{"formula": "InAl2AsBi2", "sg": "P3m1", "xc": "DFT (LDA)", "energy of formation [eV per atom]": -0.05}
{"formula": "ordered PdSe0.75S1.25", "sg": "P3m1", "xc": "optB88-vdW", "energy of formation [eV per atom]": -0.33}
{"formula": "Pt-Au compound PtAu", "sg": "R-3m", "xc": "MACE-MPA-0 (machine-learned potential)", "energy of formation [eV per atom]": 0.03}
{"formula": "Ta-Pd compound TaPd", "sg": "P4/mmm", "xc": "SevenNet-l3i5 (machine-learned potential)", "energy of formation [eV per atom]": -0.26}
{"formula": "Cs3SbTe3", "sg": "R3m", "xc": "DFT-PBEsol", "energy of formation [eV per atom]": -0.77}
{"formula": "KAuS (potassium gold sulfide)", "sg": "Pnma", "xc": "DFT-PBEsol", "energy of formation [eV per atom]": -0.74}
{"formula": "Al3P2As", "sg": "I-4m2", "xc": "DFT-PBEsol", "energy of formation [eV per atom]": -0.52}
{"formula": "RbKAuP", "sg": "P21/m", "xc": "MS2", "energy of formation [eV per atom]": -0.44}